DFT results

With DD-PBE0 on HSE06 geometries, we obtain for Mo on Si's site in diamond cubic Si (Fd-3m) (charge 0, spin 1, about Td symmetry) a net spin magnetization summed over all Mo sites of 1.70 electrons and a net spin magnetization summed over all Si sites of 0.30 electrons.